Simulation summary

We ran PBE0-D3(BJ)/SMD//B3LYP-D4 on the aqueous-phase scission of the Si-C linkage by H₃PO₄ in the Si(OH)F₂-CH₃ cluster representing a low-κ SiCOH dielectric (associative attack at 1 molar etchant, with 3 more water molecules included explicitly) (remark: this method missed its lab check; the change with temperature is unreliable) and found that its log10 of the Eyring rate constant per bond (s⁻¹) at 80 °C and 1 M etchant is -12.6 and its log10 of the Eyring rate constant per bond (s⁻¹) at 160 °C and 1 M etchant is -9.9.
When the Ge-Ge bond rupture of Ge(OH)-Ge under attack by HF₂⁻ in aqueous solution, at a corner of a ten-atom cage of germanium with H caps, as on a (111) face (cluster model) (associative attack at 1 molar etchant, with 3 more water molecules included explicitly) is calculated with r2SCAN-D4/SMD//B3LYP-D4 (remark: this method missed its lab check; the change with temperature is unreliable; ωB97M-V's barriers for Ge and SiGe are far above those from measured etch rates), the log10 of the Eyring rate constant per bond (s⁻¹) at 80 °C and 1 M etchant is -6.8.
When NH₃-induced Si–Si bond breaking in the water-solvated silicon model cluster SiH₃-SiH₃ (direct mechanism with no adduct intermediate, 3 additional explicit waters, etchant concentration 1 mol/L) is calculated with ωB97M-V/SMD//B3LYP-D4 (remark: this method missed its lab check; the change with temperature is unreliable; rough, as its top isn't a saddle), the log10 of the Eyring rate constant per bond (s⁻¹) at 80 °C and 1 M etchant is -8.9.
When the joint HF–HCl attack on the Si-O bond of Si(OH)₂F-OH in water (3 additional explicit water molecules, 1 M preassociated etchant, associative pathway) is calculated with r2SCAN-D4/SMD//B3LYP-D4 (remark: this method missed its lab check; the change with temperature is unreliable), the base-10 logarithm of the per-bond Eyring rate in s⁻¹ at 80 °C and a pre-associated etchant concentration of 1 mol L⁻¹ is 5.3.
We ran r2SCAN-D4/SMD//B3LYP-D4 on the reaction of the OH⁻ anion with Si(OH)F₂–OSiH₃ (model compound for SiO₂) that cleaves the Si–O linkage in water (associative attack at 1 molar etchant, with 6 more water molecules included explicitly) (remark: this method missed its lab check; the change with temperature is unreliable) and found that its log10 of the Eyring rate constant per bond (s⁻¹) at 80 °C and 1 M etchant is 5.0.
We ran LC-ωPBE-D3(BJ)/SMD//B3LYP-D4 on H₃O⁺-mediated In–As bond hydrolysis in InCl₂(H₂O)–AsH₂ (InAs cluster model) in aqueous solution (3 extra explicit H2O, [etchant] = 1 M, hydrolysis pathway) (remark: this method missed its lab check; the metal has fewer neighbors than in many solids, so may react far more easily than its film; the metal may hold too few waters; ωB97M-V's barriers on metals are below measured ones) and found that its log10 of the Eyring rate constant per bond (s⁻¹) at 25 °C and 1 M etchant is 2.9.
We ran DLPNO-CCSD(T)/CBS//B3LYP-D4 plus ωB97M-V/SMD solvation on the aqueous-phase scission of the Si-C linkage by HF in the Si(CH₃)(OH)₂-CH₃ cluster representing a low-κ SiCOH dielectric (dissociative reaction path, 1 M etchant, 3 added explicit waters) (remark: this method missed its lab check; the change with temperature is unreliable) and found that its log10 of the Eyring rate constant per bond (s⁻¹) at 80 °C and 1 M etchant is -15.1.
We ran r2SCAN-D4/SMD//B3LYP-D4 on the Si-O bond-breaking step in wet etching of low-k OSG (modeled by the Si(CH₃)(OH)₂-OSiH₃ cluster) by aqueous F⁻ (associative attack at 1 molar etchant, with 6 more water molecules included explicitly) (remark: this method missed its lab check; the change with temperature is unreliable) and found that its log10 of the Eyring rate constant per bond (s⁻¹) at 80 °C and 1 M etchant is 3.4.
We ran PBE0-D3(BJ)/SMD//B3LYP-D4 on the aqueous cleavage of the Si-C bond of Si(OH)F2-CH3 (a cluster model of a low-k organosilicate) by water (helped by NH3) (3 further explicit waters, etchant at 1 mol/L, associative path) (remark: this method missed its lab check; the change with temperature is unreliable) and found that its log10 of the Eyring rate constant per bond (s⁻¹) at 80 °C and 1 M etchant is -10.0.
When the aqueous cleavage of the Sc-N bond of Sc(OH)2(H2O)-NHSc(OH)2(H2O) (a cluster model of ScN) by H3PO4 (3 further explicit waters, etchant at 1 mol/L, a path on which the metal first binds the new group) is calculated with r2SCAN-D4/SMD//B3LYP-D4 (remark: this method missed its lab check; the change with temperature is unreliable; the metal has fewer neighbors than in many solids, so may react far more easily than its film; the metal may hold too few waters; ωB97M-V's barriers on metals are below measured ones; forms with a further bridge, which can be much lower, were left out), the log10 of the Eyring rate constant per bond (s⁻¹) at 80 °C and 1 M etchant is 4.2 and the log10 of the Eyring rate constant per bond (s⁻¹) at 160 °C and 1 M etchant is 5.8.
When the attack of H₃PO₄(aq) that breaks the Si–N bond of Si(OH)₃-NHSiH₃ (a cluster representing silicon nitride) (associative attack at 1 molar etchant, with 2 more water molecules included explicitly) is calculated with LC-ωPBE-D3(BJ)/SMD//B3LYP-D4 (remark: this method missed its lab check; the change with temperature is unreliable; ωB97M-V's Si-N barriers are far below those from measured etch rates), the log10 of the Eyring rate constant per bond (s⁻¹) at 80 °C and 1 M etchant is 5.7 and the log10 of the Eyring rate constant per bond (s⁻¹) at 160 °C and 1 M etchant is 5.2.
When the aqueous cleavage of the Si-O bond of Si(CH=CH2)(CH3)2-OSiH3 (a cluster model of a silylated oxide or low-k film) by water (helped by H3PO4) (associative attack at 1 molar etchant, with 3 more water molecules included explicitly) is calculated with r2SCAN-D4/SMD//B3LYP-D4 (remark: this method missed its lab check; the change with temperature is unreliable), the log10 of the Eyring rate constant per bond (s⁻¹) at 80 °C and 1 M etchant is -4.2 and the log10 of the Eyring rate constant per bond (s⁻¹) at 160 °C and 1 M etchant is -2.8.
We ran r2SCAN-D4/SMD//B3LYP-D4 on the aqueous oxidation of the Si-H bond of SiF3-H by H2O2 with HCl (3 further explicit waters, etchant at 1 mol/L, its parts already together, multistep oxidation) (remark: this method missed its lab check; the change with temperature is unreliable) and found that its base-10 logarithm of the per-bond Eyring rate in s⁻¹ at 80 °C and a pre-associated etchant concentration of 1 mol L⁻¹ is 4.8.
We ran LC-ωPBE-D3(BJ)/SMD//B3LYP-D4 on the aqueous cleavage of the Sn-O bond of Sn(OH)3-OGa(OH)2(H2O) (a cluster model of an oxide of In, Ga, Zn or Sn, such as IGZO or ITO) by HF with H3O⁺ (3 further explicit waters, etchant at 1 mol/L, its parts already together, a path on which the metal first binds the new group) (remark: this method missed its lab check; the metal has fewer neighbors than in many solids, so may react far more easily than its film; the metal may hold too few waters; ωB97M-V's barriers on metals are below measured ones; forms with a further bridge, which can be much lower, were left out) and found that its base-10 logarithm of the per-bond Eyring rate in s⁻¹ at 25 °C and a pre-associated etchant concentration of 1 mol L⁻¹ is 2.5.
When Ge–Si bond scission in aqueous GeH(SiH₃)(OH)-SiH₃, a molecular model of SiGe, by H2O with the aid of NH₃ (associative attack at 1 molar etchant, with 3 more water molecules included explicitly) is calculated with PBE0-D3(BJ)/SMD//B3LYP-D4 (remark: this method missed its lab check; the change with temperature is unreliable; ωB97M-V's barriers for Ge and SiGe are far above those from measured etch rates), the log10 of the Eyring rate constant per bond (s⁻¹) at 80 °C and 1 M etchant is -6.4.
We ran PBE0-D3(BJ)/SMD//B3LYP-D4 on the aqueous acid hydrolysis with H₃O⁺ of the Hf–O bond of Hf(OSiH₃)₂(OH)–OSiH₃ (cluster model of Hf silicate) (3 extra explicit H2O, [etchant] = 1 M, hydrolysis pathway) (remark: this method missed its lab check; the change with temperature is unreliable; the metal has fewer neighbors than in many solids, so may react far more easily than its film; the metal may hold too few waters; ωB97M-V's barriers on metals are below measured ones; forms with a further bridge, which can be much lower, were left out) and found that its log10 of the Eyring rate constant per bond (s⁻¹) at 80 °C and 1 M etchant is 3.1 and its log10 of the Eyring rate constant per bond (s⁻¹) at 160 °C and 1 M etchant is 4.8.